| Crystal | Space group | Case | Method | Calculated band gap [eV] |
|---|---|---|---|---|
| Cd1 O2 Sn1 | P2<sub>1</sub>/m, No. 11 | at 3 GPa | HSE06@PBE | 0.90 |